First-principles data

Ba2CaTa2O8 (R-3m) by hybrid DFT (HSE06) (remark: doubtful: it includes the strain energy of another functional's geometry) -> mixing energy relative to Ba₃Ta₂O₈ and Ca₃Ta₂O₈ in the R-3m structure 48.35 meV per atom